{"compound": "trigonal HfNiCuIn", "space_group": "P3̄m1", "system": "Ni_Cu× center, 32-atom supercell, referenced to the pure elements", "method": "DFT (r2SCAN)", "formation energy [eV]": -0.36}
{"compound": "Lu4Se3S", "space_group": "Pm-3m", "system": "neutral S-on-Se antisite, 32-atom cell, from the pure elements", "method": "optB88-vdW", "remark": "doubtful: it includes the strain energy of another functional's geometry", "formation energy [eV]": -1.16}
{"compound": "Ta2TiSi3C6", "space_group": "P3m1", "system": "neutral Si-on-Ta antisite (site 2 of 2), 36-atom cell, from the pure elements", "method": "hybrid DFT (HSE06)", "remark": "doubtful: it includes the strain energy of another functional's geometry", "formation energy [eV]": -0.21}
{"compound": "ScCu5Sn2", "space_group": "P4/mmm", "system": "neutral Cu vacancy (13-fold site), 32-atom cell, from the pure elements", "method": "hybrid DFT (HSE06)", "remark": "doubtful: it includes the strain energy of another functional's geometry", "formation energy [eV]": -0.11}
{"compound": "Ta5Nb3C2N2", "space_group": "P3m1", "system": "neutral Nb vacancy (site 2 of 3), 48-atom cell, from the pure elements", "method": "DFT (PBEsol)", "formation energy [eV]": 3.45}
{"compound": "hilgardite-1A (Ca₂H₂B₅O₁₀Cl)", "space_group": "P1", "system": "Va_H× center (site 1 of 2), 40-atom supercell, referenced to the pure elements", "method": "DFT (r2SCAN)", "formation energy [eV]": 2.91}
{"compound": "monoclinic LiFeW₂O₈", "space_group": "C2/c", "system": "Va_W× center, 48-atom supercell, referenced to the pure elements", "method": "hybrid DFT (HSE06)", "remark": "not the ground state; doubtful: it includes the strain energy of another functional's geometry", "formation energy [eV]": 18.18}
{"compound": "triclinic MgCu₂P₂O₈", "space_group": "P1", "system": "Va_Cu× center (site 2 of 2), 26-atom supercell, referenced to the pure elements", "method": "GAM", "remark": "doubtful: it includes the strain energy of another functional's geometry", "formation energy [eV]": 2.94}
{"compound": "triclinic Y₆As₂Sb₃Bi", "space_group": "P1̄", "system": "Va_Y× center (next to 2 As, 1 Bi and 3 Sb), 36-atom supercell, referenced to the pure elements", "method": "DFT (PBEsol)", "formation energy [eV]": 5.00}
{"compound": "orthorhombic Cs₂PtCl₂Br₂", "space_group": "Pmm2", "system": "Va_Br× center, 28-atom supercell, referenced to the pure elements", "method": "DFT (r2SCAN)", "formation energy [eV]": 2.72}
{"compound": "orthorhombic Sr₄Zn₃Ge", "space_group": "Pmm2", "system": "Znᵢ× center, 32-atom supercell, referenced to the pure elements", "method": "PET-OMAD-S (machine-learned potential)", "formation energy [eV]": 0.45}
{"compound": "cubic NbOsSb", "space_group": "F4̄3m", "system": "Osᵢ× center, 24-atom supercell, referenced to the pure elements", "method": "MS1", "remark": "doubtful", "formation energy [eV]": 3.31}